Calculated properties

Calculations on the aqueous cleavage of the Si-O bond of Si-OH at a corner of the cube Si8O12, whose other corners bear H (a cluster model of SiO2) by acid hydrolysis with H3O⁺ (plus 3 explicit H2O, etchant conc. 1 M, proceeding associatively) with ωB97M-V/SMD//B3LYP-D4 (remark: this method missed its lab check; probably too high, as the hydronium must stay beside the bond) yield a largest free energy barrier at 25 °C measured from the reactants or any preceding minimum of 91.7 kJ mol⁻¹, a decadic logarithm of the Eyring–Polanyi rate per bond in s⁻¹ at 25 °C with etchant at 1 mol dm⁻³ of -3.3 and a log k_2 (Eyring, per bond, k_2 in M⁻¹ s⁻¹, 25 °C, infinite dilution) of -3.3.

With rev-vdW-DF2, we obtain for solid Fe(C5Me5)(C11H11) (C11H11 has SMILES Cc1ccc(C)[c-]2cccc12) (molecular crystal, SG P21/c, 4 f.u./primitive cell) a mean Fe-C bond length of 2.046 angstrom, an intermolecular d_min(C···H) of 2.63 angstrom, a min. intermol. H-H dist. of 2.26 angstrom and a min. intermol. C-C dist. of 3.44 angstrom.

Calculations on a C atom (in C4F4; bonded to 2 F and C, and to O of the surface) of reacted hexafluorobutadiene (split into C4F4 (on Hf and O) and 2 × F (on Hf)) on HfO2(001) (monoclinic, clean surface) (surface coverage 0.95 nm⁻²) with r²SCAN ΔSCF on r²SCAN+rVV10 geometries (remark: its lab check passed, but had no case like this; the surface is metastable, as it has a lower form; other products may be lower; less sure, as electrons probably drifted into a level that the hole pulls down) yield a binding energy E_b of the carbon 1s level with respect to the vacuum level of the surface without adsorbates (calibrated to one measured line) of 296.54 eV.

With r²SCAN-D4//ωB97X-D3(BJ), we obtain for the complex of Al(C2H5)2F with Zn(C2H5)F formed when Al(C2H5)F2 and Zn(C2H5)2 exchange ligands in the gas phase (total electron spin 0) (remark: not checked against measurements) an enthalpy change from the free reactants at 298 K of -100.4 kJ mol⁻¹.

With PBE0-D3(BJ)//ωB97X-D3(BJ), we obtain for the gas-phase proton-transfer reaction Ta(OH)I4 + H2O → Ta(OH)2I3 + HI (remark: the same calculation in ωB97M-V missed its lab check on activation energies) an enthalpy barrier at 298 K with respect to the free reactants on the singlet potential energy surface of 2.1 kJ mol⁻¹.

Calculations on CH4 adsorbed on bare tetragonal SrTiO3(001), SrO-ended (coverage 0.83 per nm², intact) with r²SCAN+rVV10 (remark: the real surface's reconstruction is left out) yield a shortest bond from adsorbate C to surface Sr of 3.10 angstrom and a maximum adsorption-induced C–H bond length change of 0.007 angstrom.

Calculations on interstitial H near the a-ZrO2/a-Al2O3 interface (5.8 Å from interface 2 in a-ZrO2, bonded to 1 O for q = +1 and to 2 Zr for q = -1) with HSE06 hybrid DFT (remark: one site in one model; the H stays a proton, with its electrons on the stack's own atoms; this method missed its lab check) yield an a_iso (91Zr, atom with the most spin, q = 0) of -11.3 MHz.

With LAK on r²SCAN geometries, we obtain for an O atom (bonded to 2 Ga and 1 Zn; 3.98 Å from the defect) at interstitial H (charge +1; as a hydroxyl; nearest metals Ga at 2.4 Å, Ga at 2.5 Å, Zn at 2.8 Å, Zn at 2.8 Å and Ga at 3.0 Å) in amorphous gallium-zinc oxide (1:1 Ga:Zn) (remark: such values missed their lab check; a learned potential made the glass) a ¹⁷O NMR quadrupolar coupling parameter C_Q of 4.78 MHz.

Calculations on a complex of a Sn substitutional on Si and a Zr substitutional on Si (SnSi–ZrSi) in alpha-quartz SiO2 (charge +1, spin 1/2, about C1 symmetry, nucleus: Si with 4 O at 1.60 to 1.61 Å, 3.38 Å from the atom with the most spin) with r²SCAN on HSE06 geometries (remark: the isotropic part lacks core polarization) yield a ²⁹Si Fermi contact term of 1.76 MHz and a ²⁹Si anisotropic hyperfine parameter b (with A∥ = a + 2b) of -0.38 MHz.

Calculations on an As dangling bond (backed by one As, one Ga and one In) with O in place of the As near the interface of Al2O3 on As-terminated In0.5Ga0.5As(001) (1.3 Å into the In0.5Ga0.5As from interface 2, the lower As-terminated (001) face of In0.5Ga0.5As against Al2O3) with HSE06 hybrid DFT (remark: one site in one model; the defect moves or rebonds away from this site; this method missed its lab check) yield an a_iso (75As, atom with the most spin, q = -1) of 73.2 MHz.

Calculations on wurtzite AlN with 16.7% Ca and 16.7% Zr on the cation sublattice ((0001) film, +3% biaxial strain, Al32Ca8Zr8N48 SQS cell, homogeneous polarization switching via the h-BN-like structure) with r²SCAN+rVV10 (remark: this method missed its lab check; real films switch at far lower fields) yield an intrinsic E_c from the steepest slope of the path (forward) of 17.1 MV/cm and a theoretical intrinsic coercivity from the steepest slope of the polarization-reversal path, backward of 17.0 MV/cm.

With r²SCAN on HSE06 geometries, we obtain for a Mn substitutional on Zn (MnZn) in wurtzite ZnO (charge 0, spin 5/2, about C3v symmetry, nucleus: O with 3 Zn at 1.96 to 1.97 Å and 1 Mn at 2.04 Å, 2.04 Å from the atom with the most spin) an e²qQ/h for ¹⁷O of 1.41 MHz and a site spin magnetisation (Voronoi-cell integration) of 0.083 electrons.